First-principles data

At the r2SCAN+rVV10 level, a top In atom (originally bonded to 3 O and 3 F) carrying 3 Cl (the surface has 3 F fewer) on fluorinated bixbyite In2O3(111), with 3.4 F per nm² (1.78 nm² cell) (remark: a state may be metastable) shows a Bader charge of the In atom of 1.85 e, a total Bader charge of the ligands of -1.85 e, an outward displacement of the In atom of 0.05 Å, a length of the In atom's shortest bond to the surface of 2.10 Å and a number of the In atom's remaining bonds to the surface of 3.